First-principles data

When CsSnS₃ (P1̄, no. 2) is calculated with r²SCAN+rVV10, the elongation of the equilibrium shape is 1.11, the flatness of the equilibrium shape is 1.89, the share of the equilibrium shape on its main form of face is 40 %, the mean surface energy of the equilibrium shape is 0.28 J/m², the formation energy of a 5 nm particle is -0.800 eV per atom and the sphericity of the equilibrium shape is 0.83.
When Ni₅Pd₄(110) surface (I4/mmm, no. 139) is calculated with r2SCAN, the surface energy is 1.71 J/m².
We ran HSE06 on Ba₈HfW₁₆O₅₁(TeO₃)₇ (Cm, no. 8) and found that its computed band gap with spin-orbit coupling is 4.03 eV.
When NiOsSb₄(110) surface (P2/m, no. 10) (slab: large) is calculated with RPBE, the adsorption energy of H by RPBE is -0.39 eV.
We ran r²SCAN+rVV10 on MgZn₃Se₄ (I4̄2m, no. 121) and found that its formation energy is -0.97 eV per atom.
We ran r²SCAN+rVV10 on NaCaAs(101) surface (P4/nmm, no. 129) and found that its surface energy is 0.43 J/m².
We ran r²SCAN+rVV10 on TeO3 (R-3c) and found that its formation energy is -1.01 eV per atom. Measurements on TeO3 (R-3c) find a formation enthalpy of -348 kJ/mol (298 K).
We ran HSE06 on CuAu-ordered InGaP2 (P-4m2) and found that its computed band gap is 1.76 eV. In experiments on InGaP2 (phase not stated), the band gap is 1.8 eV.
When AgCdGaTe₃ (Cm, no. 8) is calculated with r2SCAN, the energy of the cheapest swap of two unlike atoms is 0.11 eV.
When Sn₂Sb₂Te₄S (P3̄m1, no. 164) is calculated with HSE06+D3, the net magnetic moment is 0.00 μB per atom.
When Y17Ir6SbO36 (P1) is calculated with r²SCANh, the formation energy is -2.96 eV per atom.
We ran r²SCAN, at 300 K with vibrations on Ge₂SiO₆ (Ibam, no. 72) and found that its volume at 300 K with vibrations by r2SCAN is 15.13 Å³ per atom.
We ran r²SCAN+DMFT at 600 K with a fixed double counting on Fe₇Ni₂ (P3̄m1, no. 164) (double counting: fixed, kelvin: 600) and found that its magnetic ions' share of the states at the poorer edge of the gap by DMFT, taken as 0 if there is no gap or a wide band sets it is 0.00 %.
We ran r2SCAN on WIr₃₁ (Pm3̄m, no. 221) and found that its formation energy is -0.03 eV per atom.
We ran r2SCAN on Cu₃NbSe₂S₂ (Cmm2, no. 35) and found that its bulk modulus is 41 GPa.
We ran G0W0@r²SCAN (with r²SCAN's spin-orbit coupling added) on Ti₃SnO₈ (P2, no. 3) and found that its computed least direct gap by G0W0 with spin-orbit coupling is 4.37 eV and its computed excess of the least direct gap over the band gap by G0W0 with spin-orbit coupling is 0.20 eV.